Computed values

According to r2SCAN meta-GGA, ScNi3 (Pm-3m) has a Sc 3d electron count per atom (filled states) of 2.1, a band center ε_3d − EF of occupied Sc states of -2.56 eV, a Ni 3d electron count per atom (filled states) of 8.9 and a band center ε_3d − EF of occupied Ni states of -1.91 eV. According to r2SCAN meta-GGA, VMnRu4Si2 (R-3m) has a logarithmic volume derivative of the magnetic moment of 0.38 and a bulk modulus (K) of 262 GPa.